{"formula": "Rb2PtF6", "sg": "Fm-3m", "xc": "r²SCAN", "mean atomic volume [Å³/atom]": 17.4}
{"formula": "PtN₂O₂", "sg": "No. 166", "xc": "MS2", "hole conductivity effective mass (directional harmonic mean) [m_e]": 3.817}
{"formula": "Pd3Zn", "sg": "Pm-3m", "case": "+1.5% biaxial strain in the (001) plane", "xc": "PBEsol", "mean atomic volume [Å³/atom]": 14.3}
{"formula": "NaLiO", "sg": "Cmmm", "xc": "LDA", "calculated Eg [eV]": 1.50}
{"formula": "Li₂TiF₆", "sg": "No. 162", "xc": "r²SCAN+D3(BJ)", "frequency of the lowest Γ-point optical mode (negative values denote imaginary frequencies) [cm⁻¹]": 184.4, "ε∞ (isotropic average)": 2.476, "n∞ (orientational average)": 1.574, "refractive index difference ne − no": 0.013}
{"formula": "IrCuPt₄", "sg": "No. 97", "xc": "PET-OMat-S (machine-learned potential)", "frequency of the lowest Γ-point optical mode (negative values denote imaginary frequencies) [cm⁻¹]": -33.37}
{"formula": "zinc-blende GaSb", "sg": "F-43m", "xc": "r²SCAN", "calculated Eg [eV]": 0.41, "experiment": "band gap = 0.7 eV (ZnS type, 298 K)"}
{"formula": "Co3Si", "sg": "P63/mmc", "case": "+2.4% uniaxial strain along [0001], other dimensions held", "xc": "PBEsol", "mean density of states in a window of roughly ±0.2 eV centred on EF [states/eV per atom]": 1.164, "elastic strain energy [meV/atom]": 9.039, "uniaxial tensile stress (negative in compression) [GPa]": 11.54}
{"formula": "Hf₂ZrPt₃Ni₃Zn₃", "sg": "No. 44", "xc": "r²SCAN", "calculated Eg [eV]": 0.00}
{"formula": "Sr₂CaInN", "sg": "No. 123", "xc": "PBEsol", "frequency of the lowest Γ-point optical mode (negative values denote imaginary frequencies) [cm⁻¹]": 73.83, "phonon-limited basal-plane resistivity at 300 K [μΩ·cm]": 114.6, "phonon resistivity ρph parallel to c at T = 300 K [μΩ·cm]": 82.39, "electron-phonon coupling strength λ": 0.524, "electron mean free path at 300 K [nm]": 2.810}
{"formula": "delafossite YCuO₂", "sg": "No. 166", "case": "+2% uniaxial strain along [11-20], other dimensions held", "xc": "r²SCAN", "mean NN distance [Å]": 1.932, "minimum distance from Y to its nearest neighbors [Å]": 2.287, "first-shell Y bond distance (max.) [Å]": 2.304}
{"formula": "TaMo₅", "sg": "No. 65", "xc": "EAM (force field)", "mean atomic volume [Å³/atom]": 15.9}